Calculated properties

Calculations on the jump of one host Au atom into a neighboring Au vacancy in AuAl in P21/m (2.93 Å jump with fractional vector -0.38, -0.5, -0.01, from the 2e Au site whose nearest neighbor is Al at 2.59 Å to an equivalent one, cell with β = 92°) with r2SCAN (remark: not checked against measurements) yield an energy barrier of 0.86 eV.
Calculations on the jump of one solute Ti atom into a neighboring Ta vacancy in Ta in Im-3m (2.86 Å jump with fractional vector 0.5, 0.5, 0.5) with r2SCAN (remark: not checked against measurements) yield an energy barrier of 0.60 eV.